We ran r2SCAN on SrMg3Ga2 in Immm and found that its mean Sr Bader volume is 20.6 Å³, its mean Mg Bader volume is 10.5 Å³ and its mean Ga Bader volume is 46.3 Å³. When Rb2Np3ZrO12 in R-3m, #166 is calculated with r2SCAN, the electron effective mass in the ab plane is 2.1 m0. We ran r2SCAN on Mg3Pt5 in Pbam, #55 and found that its mean Mg Bader volume is 5.1 Å³ and its mean Pt Bader volume is 21.5 Å³. When MoIr2Zn2 in Cmmm, #65 is calculated with r2SCAN, the Drude plasma frequency is 5.97 eV, the RMS Fermi velocity is 6.78 ×10⁵ m/s, the electrical resistivity times electron MFP is 10.0 ×10⁻¹⁶ Ω m², the minimum plasma frequency is 5.10 eV, the Drude plasma energy (maximum over directions) is 6.41 eV and the best-axis ρλ is 8.66 ×10⁻¹⁶ Ω m². We ran r2SCAN on La2Fe5Si4 in Fmmm, #69 and found that its mean atoms-in-molecules (AIM) charge on La is 1.47 e, its mean atoms-in-molecules (AIM) charge on Fe is -0.15 e and its mean atoms-in-molecules (AIM) charge on Si is -0.54 e. When Cu2NiSiS4 in Fmm2 is calculated with r2SCAN, the bulk/shear modulus ratio is 2.36, the longitudinal wave velocity is 5.79 km s⁻¹, the transverse sound velocity is 3.01 km s⁻¹, the average acoustic velocity is 3.37 km s⁻¹, the Θ_D is 387 K and the minimum lattice thermal conductivity is 0.98 W/mK. When K4CeAc3S8 in R-3m, #166 is calculated with r2SCAN+rVV10, the local magnetic moment on Ce is 1.00 μB. When Zr2Ni2Si3 in Cmcm, #63 is calculated with r2SCAN, the bare conduction-electron plasma energy E_p is 2.23 eV, the unscreened plasma energy (minimum over polarisation directions) is 1.60 eV, the lowest plasmon frequency is 18.40 eV, the solar-weighted absorptance of an optically thick sample is 46 %, the luminous transmittance of a 10 nm thick film is 22 % and the hyperbolic bandwidth is 0.00 eV. We ran r2SCAN on LaPdZn3 in P6_3/mmc, #194 and found that its mean atoms-in-molecules (AIM) charge on La is 1.35 e, its mean atoms-in-molecules (AIM) charge on Pd is -0.68 e and its mean atoms-in-molecules (AIM) charge on Zn is -0.22 e. We ran r2SCAN on MgMnPt6 in P4/mmm, #123 and found that its bare conduction-electron plasma energy E_p is 5.83 eV, its unscreened plasma energy (minimum over polarisation directions) is 5.71 eV, its lowest plasmon frequency is 21.35 eV, its Q_LSP (−ε′/ε″) at 633 nm is 0.23, its solar-weighted absorptance of an optically thick sample is 32 % and its luminous transmittance of a 10 nm thick film is 17 %. We ran r2SCAN on V2Te3 in P-1, #2 and found that its V/N is 25.3 A^3/atom. When Y4Fe2Ga5 in P2/m, #10 is calculated with r2SCAN, the V/N is 21.2 A^3/atom.